DFT results

When PrAu2Al3 (P6/mmm) is calculated with DFT-r2SCAN, the phonon-limited resistivity at 300 K along the most conductive direction (r2SCAN) is 13.50 μΩ cm, the resistivity ratio of the least conductive to the most conductive direction at the r2SCAN level is 1.10, the phonon contribution to the resistivity at 77 K (Ziman formula, r2SCAN meta-GGA) is 2.66 μΩ cm, the phonon-limited temperature coefficient of resistivity α (r2SCAN, 300 K) is 0.357 % per K, the electron mean free time in the Drude model at 300 K is 11.6 fs and the r2SCAN plasma frequency is 5.42 eV.
When HfTi2C3 (P-3m1) is calculated with DFT-r2SCAN, the phonon-limited resistivity at 300 K along the most conductive direction (r2SCAN) is 12.75 μΩ cm, the resistivity ratio of the least conductive to the most conductive direction at the r2SCAN level is 1.08, the phonon contribution to the resistivity at 77 K (Ziman formula, r2SCAN meta-GGA) is 0.65 μΩ cm, the phonon-limited temperature coefficient of resistivity α (r2SCAN, 300 K) is 0.529 % per K, the electron transport lifetime τtr at 300 K (Drude model, r2SCAN) is 25.6 fs and the r2SCAN plasma frequency is 3.78 eV.
When MnP-type PdSi is calculated with DFT-r2SCAN, the phonon-limited resistivity at 300 K along the most conductive direction (r2SCAN) is 12.30 μΩ cm, the resistivity ratio of the least conductive to the most conductive direction at the r2SCAN level is 1.39, the phonon contribution to the resistivity at 77 K (Ziman formula, r2SCAN meta-GGA) is 2.36 μΩ cm, the phonon-limited temperature coefficient of resistivity α (r2SCAN, 300 K) is 0.367 % per K, the electron transport lifetime τtr at 300 K (Drude model, r2SCAN) is 11.0 fs and the r2SCAN plasma frequency is 5.47 eV.
We ran DFT-r2SCAN on Hf3Be2C4 (R-3m) and found that its phonon-limited resistivity at 300 K along the most conductive direction (r2SCAN) is 12.59 μΩ cm.